First-principles data

hexagonal La3PdSn3Ge2 (P-62m), (10-10) face, film 19.8 angstroms in thickness / BEEF-vdW / WF: 2.9 eV
rhombohedral TaNb2WS8 (R3m), point defect Se_S (site 5 of 8), 1/24 substitution / OFR2 / DOS within ~0.4 eV of EF: 0.523 states/eV per atom
tetragonal MgCu5O8 (I-4m2), point defect Ag_Cu (4-fold site), 1/10 substitution / r2SCAN (remark: not the ground state; doubtful: this method may have relaxed the cell to another structure than the given one) / substitution energy E_sub: 1.6 eV
tetragonal BaSr8Ca4 (I4/m) / PBEsol / average volume per atom: 49 Å³/atom
monoclinic Ag3TeS3 (P21/m), neutral point defect V_S (site 1 of 3), supercell size: 28 atoms / PBEsol / DOS within ~0.4 eV of EF: 0.310 states/eV per atom
V7Ru (Im-3m), neutral Ru-on-V antisite (next to 8 V), 32-atom cell, Ru-rich / HSE06 (remark: doubtful: it includes the strain energy of another functional's geometry) / defect formation enthalpy ΔHf: -2.0 eV
hexagonal Sc3IrRh2Sn3 (P-62m) / r2SCAN / average volume per atom: 19 Å³/atom
ScRhCu4 (F-43m), Hf substituting for Sc, 1 in 4 / PET-OMAD-S (machine-learned potential) / substitution energy E_sub: 0.0 eV
triclinic Sc3Hf4Zr4 (P-1), neutral point defect V_Hf (next to 6 Hf, 1 Sc and 5 Zr), 44-atom supercell, elemental reference states / r2SCAN+SOC (remark: doubtful: it includes the strain energy of another functional's geometry) / defect formation enthalpy ΔHf: 2.3 eV
hcp Ba (P63/mmc) / HSE03 / calculated band-gap energy: 0.0 eV [experiment: Ba (bcc, Im-3m): band gap = 0 eV (a metal, no gap)]
cubic MgAgBi (F-43m), (110) face, film 21.1 angstroms in thickness / PBEsol / WF: 4.1 eV
monoclinic ZnSnAsSb (Cc) / SG4 / average volume per atom: 28 Å³/atom